{"compound": "polar orthorhombic HfO₂", "space_group": "Pca2₁", "system": "-1% isotropic strain within the (001) plane", "method": "GGA-PBE", "distance from Hf to its farthest first-shell neighbor [angstrom]": 2.232, "perpendicular strain ε_⊥ along the (001) normal [%]": 0.597}